Au3Ta on amorphous ZrO2 was studied in r2SCAN (remark: a learned potential made the glass; this method failed a lab check: effective work function on HfO₂), where its EWF equals 4.45 eV.

Within r2SCAN, Pt3Ca on amorphous SiO2 (remark: a learned potential made the glass) is found to have an EWF of 3.47 eV, a vacuum WF of the gate electrode with the dielectric removed of 2.74 eV and a work of separation W_sep without relaxation of 1.23 J/m².

the interface between Pt3Si and amorphous HfSiO4 was studied in r2SCAN (remark: a learned potential made the glass; this method failed a lab check: effective work function on HfO₂), where its EWF equals 5.16 eV.

Within r2SCAN, PtTa on amorphous HfSiO4 (remark: a learned potential made the glass; this method failed a lab check: effective work function on HfO₂) is found to have an EWF of 4.50 eV.

the interface between Mg3Ir and amorphous ZrO2 was studied in r2SCAN (remark: a learned potential made the glass; this method failed a lab check: effective work function on HfO₂), where its EWF equals 3.56 eV.

Within r2SCAN, the interface between Ba and amorphous ZrO2 (remark: a learned potential made the glass; this method failed a lab check: effective work function on HfO₂) is found to have an EWF of 3.59 eV.

Within r2SCAN, the interface between AuBa and amorphous Al2O3 (remark: a learned potential made the glass; this method failed a lab check: effective work function on HfO₂) is found to have an EWF of 3.25 eV.

Pd on amorphous ZrO2 was studied in r2SCAN (remark: a learned potential made the glass; this method failed a lab check: effective work function on HfO₂), where its EWF equals 4.96 eV.

Within r2SCAN, the interface between BePt and amorphous ZrO2 (remark: a learned potential made the glass; this method failed a lab check: effective work function on HfO₂) is found to have an EWF of 4.15 eV.

GaTi on amorphous Al2O3 was studied in r2SCAN (remark: a learned potential made the glass; this method failed a lab check: effective work function on HfO₂), where its EWF equals 4.04 eV.

the interface between FeIr and amorphous Al2O3 was studied in r2SCAN (remark: a learned potential made the glass; this method failed a lab check: effective work function on HfO₂), where its EWF equals 4.79 eV.

the interface between Ca3Pt and amorphous Al2O3 was studied in r2SCAN (remark: a learned potential made the glass; this method failed a lab check: effective work function on HfO₂), where its EWF equals 3.28 eV.

Within r2SCAN, the interface between Ir3In and amorphous Al2O3 (remark: a learned potential made the glass; this method failed a lab check: effective work function on HfO₂) is found to have an EWF of 4.42 eV.

Within r2SCAN, the interface between Ir3Pt and amorphous Al2O3 (remark: a learned potential made the glass; this method failed a lab check: effective work function on HfO₂) is found to have an EWF of 5.20 eV.

the interface between Al3Pt and amorphous HfO2 was studied in r2SCAN (remark: a learned potential made the glass; this method failed a lab check: effective work function on HfO₂), where its EWF equals 3.47 eV.

Within r2SCAN, the interface between InIr and amorphous Al2O3 (remark: a learned potential made the glass; this method failed a lab check: effective work function on HfO₂) is found to have an EWF of 4.23 eV.